Simulation summary

Task: estimate the r²SCAN result for Ca2ZnGa7 [P-4m2].
Answer: formation energy -0.43 eV per atom

Q: What does r²SCAN give for ScMg3Rh4 [R-3m]?
A: The formation energy is -0.68 eV per atom.

Q: What does r²SCAN give for Ba5 I4 In1 [I4/m, no. 87]?
A: The formation energy is -1.42 eV per atom.

Task: estimate the HSE result for Ba1 Ga2 Mg2 N4 [Cm, no. 8].
Answer: formation energy -0.66 eV per atom